Simulation summary

According to r²SCAN-D4//ωB97X-D3(BJ), gaseous HCHO (name: formaldehyde) (remark: this method's mean absolute error is over its lab check's limit) has a vertical IP of 10.67 eV.

According to PBE0-D3(BJ)//ωB97X-D3(BJ), gaseous TaCl4(NEt2) (name: tetrachloro(diethylamido)tantalum) (remark: not checked against measurements) has a vertical IP of 9.34 eV, a vertical electron affinity of 1.62 eV, an adiabatic electron affinity of 1.89 eV and an anion vertical electron detachment energy (VEDE) of 2.31 eV.

At the ωB97M-V//ωB97X-D3(BJ) level, gaseous C2H3 (name: vinyl radical) (remark: not checked against measurements) shows a vertical IP of 9.42 eV, a vertical electron affinity of 0.16 eV and an anion vertical electron detachment energy (VEDE) of 1.22 eV.

According to PBE0-D3(BJ)//ωB97X-D3(BJ), gaseous Nb(NH2)5 (name: pentaamidoniobium) (remark: not checked against measurements) has a vertical IP of 8.13 eV, an IE_ad of 7.39 eV, an adiabatic electron affinity of 0.56 eV and an anion vertical electron detachment energy (VEDE) of 1.13 eV.

At the PBE0-D3(BJ)//ωB97X-D3(BJ) level, gaseous SiMe(vinyl) (name: methyl(vinyl)silicon) (remark: not checked against measurements) shows a vertical IP of 8.00 eV, an IE_ad of 7.52 eV, a vertical electron affinity of 0.67 eV, an adiabatic electron affinity of 0.86 eV and an anion vertical electron detachment energy (VEDE) of 0.98 eV.

According to B2GP-PLYP-D3(BJ)//ωB97X-D3(BJ), gaseous GeBr4 (name: germanium tetrabromide) has a vertical IP of 10.76 eV.

At the PBE0-D3(BJ)//ωB97X-D3(BJ) level, gaseous CoH2Cl (name: chlorodihydridocobalt) (remark: not checked against measurements; the double hybrid and the other functionals disagree; a ground state's spin is unsure; a species has a lower, rearranged form) shows a vertical IP of 9.33 eV.

According to ωB97M-V//ωB97X-D3(BJ), gaseous Ti(CH2SiMe3)Cl3 (name: trichloro(trimethylsilylmethyl)titanium) (remark: not checked against measurements) has a vertical IP of 9.98 eV, a vertical electron affinity of 1.90 eV, an adiabatic electron affinity of 2.52 eV and an anion vertical electron detachment energy (VEDE) of 2.98 eV.